Calculated properties

L12-ordered CrPt<sub>3</sub>, Ga-for-Pt substitution, 1/24 substitution
functional: r2SCAN
average DOS within approximately ±0.4 eV of the Fermi level: 0.966 states/eV per atom
spin polarization near the Fermi level: 55.63 %
net spin magnetisation per cell: 24.13 μ_B
maximum local spin moment: 3.244 μ_B

CuSc<sub>4</sub>Zr (P4/mmm, tetragonal), Ni-for-Cu substitution, 1/4 substitution
functional: r2SCAN
average DOS within approximately ±0.4 eV of the Fermi level: 1.202 states/eV per atom

BaIr<sub>2</sub>O<sub>6</sub> (P-31m, trigonal)
functional: r2SCAN
average DOS within approximately ±0.4 eV of the Fermi level: 0.516 states/eV per atom

Ti3Pd5 (P4/mmm), Cd substituting for Pd (next to 2 Pd and 8 Ti), 1 in 20
functional: optPBE-vdW
average DOS within approximately ±0.4 eV of the Fermi level: 0.788 states/eV per atom

Nb<sub>5</sub>Ta<sub>6</sub> (C2/m, monoclinic)
functional: HISS
average DOS within approximately ±0.4 eV of the Fermi level: 1.063 states/eV per atom

Al<sub>2</sub>GaPt<sub>4</sub>Y (R-3m, rhombohedral), neutral Al antisite on the Ga site, 32-atom host supercell
functional: TM
average DOS within approximately ±0.4 eV of the Fermi level: 0.264 states/eV per atom

Al<sub>3</sub>C<sub>3</sub>Hf<sub>4</sub>Nb<sub>2</sub> (C2/c, monoclinic), neutral H at an interstitial site, 24-atom host supercell
functional: HSE06
average DOS within approximately ±0.4 eV of the Fermi level: 0.241 states/eV per atom

BaCo<sub>4</sub>La<sub>2</sub>O<sub>10</sub>Sr (I4/mmm, tetragonal)
functional: HSE03
remark: doubtful: the run may have ended in a false, metastable or unconverged electronic or spin state
average DOS within approximately ±0.4 eV of the Fermi level: 0.131 states/eV per atom
spin polarization near the Fermi level: 45.75 %
maximum local spin moment: 2.324 μ_B

Ba<sub>3</sub>Pb<sub>5</sub> (Cmcm, orthorhombic), Ga-for-Pb substitution (11-fold site), 1/20 substitution
functional: PBEsol
average DOS within approximately ±0.4 eV of the Fermi level: 0.490 states/eV per atom

ZrWO4 (I41/amd), neutral Zr interstitial, 24-atom cell
functional: r2SCAN
remark: doubtful: a label or description may not fit the structure that was computed
average DOS within approximately ±0.4 eV of the Fermi level: 0.421 states/eV per atom

Bi<sub>4</sub>Pd<sub>4</sub>SeTe<sub>3</sub> (R3, rhombohedral)
functional: optB88-vdW
average DOS within approximately ±0.4 eV of the Fermi level: 0.442 states/eV per atom
mixing energy relative to PdBiSe and PdBiTe in the P213 structure: 7.168 meV/atom

RhZn<sub>7</sub> (Fm-3m, cubic)
functional: PBEsol
average DOS within approximately ±0.4 eV of the Fermi level: 0.339 states/eV per atom

Al3InGa2Te6 (Cm)
functional: SCAN
average DOS within approximately ±0.4 eV of the Fermi level: 0.331 states/eV per atom

Rh4CuAl3 (Pmmm), Li substituting for Cu, 1 in 4
functional: MGGAC
average DOS within approximately ±0.4 eV of the Fermi level: 0.355 states/eV per atom

CuPd<sub>14</sub>Pt (Amm2, orthorhombic), neutral Pt antisite on the Pd site (site 1 of 7), 48-atom host supercell
functional: r2SCAN
average DOS within approximately ±0.4 eV of the Fermi level: 1.572 states/eV per atom

Ga<sub>2</sub>ScY<sub>2</sub> (P4/mbm, tetragonal)
functional: HSE06
average DOS within approximately ±0.4 eV of the Fermi level: 0.644 states/eV per atom

AgAuLa<sub>4</sub>Ni<sub>8</sub>Sb<sub>6</sub> (I-42m, tetragonal)
functional: r2SCAN-L
average DOS within approximately ±0.4 eV of the Fermi level: 0.574 states/eV per atom

CuGe<sub>2</sub>Zr (P4/nmm, tetragonal), As-for-Ge substitution (4-fold site), 1/16 substitution
functional: GAM
average DOS within approximately ±0.4 eV of the Fermi level: 0.302 states/eV per atom

niobium digermanide (NbGe<sub>2</sub>) (P6<sub>4</sub>22, hexagonal)
functional: PBEsol
average DOS within approximately ±0.4 eV of the Fermi level: 0.357 states/eV per atom

In<sub>4</sub>La<sub>5</sub>Sr (P4/mmm, tetragonal), Cd-for-In substitution (site 2 of 2), 1/16 substitution
functional: PBEsol
average DOS within approximately ±0.4 eV of the Fermi level: 1.077 states/eV per atom

AuBiSr (F-43m, cubic), neutral Bi antisite on the Au site, 24-atom host supercell
functional: GAM
average DOS within approximately ±0.4 eV of the Fermi level: 0.350 states/eV per atom

In<sub>5</sub>Sr (F-43m, cubic)
functional: rev-vdW-DF2
average DOS within approximately ±0.4 eV of the Fermi level: 0.572 states/eV per atom

Al<sub>2</sub>CoLaMg (P4/mmm, tetragonal)
functional: r2SCAN+rVV10
remark: doubtful: the average over energy may be far from the value at the Fermi level itself, and can even change the other way
average DOS within approximately ±0.4 eV of the Fermi level: 0.374 states/eV per atom

PdPt<sub>2</sub>RhSc<sub>4</sub> (R-3m, rhombohedral), Zn-for-Pt substitution, 1/8 substitution
functional: HSE06
average DOS within approximately ±0.4 eV of the Fermi level: 0.433 states/eV per atom

Hf<sub>6</sub>In<sub>2</sub>Pt (P-62m, hexagonal), neutral In vacancy, 27-atom host supercell
functional: r2SCAN+D3(BJ)
average DOS within approximately ±0.4 eV of the Fermi level: 0.836 states/eV per atom

Se<sub>3</sub>V<sub>2</sub> (Cm, monoclinic)
functional: PBEsol
average DOS within approximately ±0.4 eV of the Fermi level: 0.739 states/eV per atom

Fe<sub>5</sub>Si<sub>3</sub> (P6<sub>3</sub>/mcm, hexagonal)
functional: HSE06
average DOS within approximately ±0.4 eV of the Fermi level: 0.261 states/eV per atom
spin polarization near the Fermi level: -24.65 %
maximum local spin moment: 2.639 μ_B
lab value: ordered moment 1.55 μB (Mn5Si3 type, for Fe, other of two inequivalent Fe sites)

WNi4 (C2/m), Pt substituting for Ni, 1 in 24
functional: optB86b-vdW
average DOS within approximately ±0.4 eV of the Fermi level: 1.003 states/eV per atom

Ag<sub>5</sub>Pd<sub>7</sub> (Pmm2, orthorhombic)
functional: HSE06
average DOS within approximately ±0.4 eV of the Fermi level: 0.495 states/eV per atom

Bi<sub>2</sub>NbSi<sub>2</sub>Zr (P4mm, tetragonal)
functional: MS0
average DOS within approximately ±0.4 eV of the Fermi level: 0.353 states/eV per atom

Cl<sub>6</sub>MoNa (R-3, rhombohedral), neutral Na vacancy, 32-atom host supercell
functional: MS-B86bl
average DOS within approximately ±0.4 eV of the Fermi level: 0.341 states/eV per atom
spin polarization near the Fermi level: 91.62 %
net spin magnetisation per cell: 3 μ_B
maximum local spin moment: 0.778 μ_B

FePt<sub>2</sub>Ta (I4/mmm, tetragonal), neutral Pt antisite on the Fe site, 36-atom host supercell
functional: PBEsol
average DOS within approximately ±0.4 eV of the Fermi level: 0.597 states/eV per atom
spin polarization near the Fermi level: -43.03 %
net spin magnetisation per cell: 17.7 μ_B
maximum local spin moment: 2.290 μ_B